Calculated properties

Within GGA-PBEsol, a substitutional Se impurity at the As site in hexagonal Ag3As (P6_3cm) (1 in 6) is found to have a density of states within about 0.4 eV of the Fermi level of 0.261 states/eV per atom.

A substitutional Zn impurity at the Si site (next to 5 Si, 2 Ta and 3 W) in orthorhombic TaWGeSi3 (Amm2) (1 in 18) was studied in GGA-PBEsol, where its density of states within about 0.4 eV of the Fermi level equals 0.287 states/eV per atom.

A substitutional Co impurity at the Ni site in orthorhombic PtNiSi2 (Pmn2_1) (1 in 8) was studied in r²SCAN, where its density of states within about 0.4 eV of the Fermi level equals 0.244 states/eV per atom.

Within GGA-PBEsol, a substitutional Pb impurity at the In site (next to 6 In and 6 Nb) in hexagonal TiNbInC (P-6m2) (1 in 8) is found to have a density of states within about 0.4 eV of the Fermi level of 0.396 states/eV per atom.

Within revPBE, a neutral Si monovacancy in beta-ZrSi (Cmcm) (24-atom cell) is found to have a density of states within about 0.4 eV of the Fermi level of 0.478 states/eV per atom.

cubic FeAg3 (Pm-3m) was studied in GGA-PBEsol (remark: not the ground state), where its density of states within about 0.4 eV of the Fermi level equals 1.246 states/eV per atom, its spin polarisation near the Fermi level equals -78.04 %, its highest zone-centre vibration of the computed cell equals 190.2 cm⁻¹, its largest spin moment on one atom equals 2.978 μB, its Drude plasma energy (mean over directions) equals 6.295 eV and its resistivity times mean free path, ρλ (mean over directions) equals 8.560 10⁻¹⁶ Ω m².

A neutral C monovacancy in hexagonal Si5C (P-6m2) (36-atom cell) was studied in GGA-PBEsol, where its density of states within about 0.4 eV of the Fermi level equals 0.225 states/eV per atom.

Within GGA-PBE, Cl substituting for S (next to 3 W) in NbWS4 (P-6m2) (1 in 16) is found to have a density of states within about 0.4 eV of the Fermi level of 0.384 states/eV per atom.

Within GGA-PBEsol, Zr2Mo2C3Si (P63mc) is found to have a density of states within about 0.4 eV of the Fermi level of 0.371 states/eV per atom.

Within PBE+D2, a neutral Mo monovacancy in trigonal TiMoS2Se2 (P3m1) (24-atom cell) is found to have a density of states within about 0.4 eV of the Fermi level of 0.477 states/eV per atom.

Within r²SCAN, a neutral Al monovacancy (next to 8 Al, 2 Ta, 1 Ti and 1 W) in orthorhombic TiWTa4Al18 (Cmmm) (48-atom cell) is found to have a density of states within about 0.4 eV of the Fermi level of 0.255 states/eV per atom.

Within GGA-PBE, β-MoTe2 is found to have a density of states within about 0.4 eV of the Fermi level of 0.367 states/eV per atom.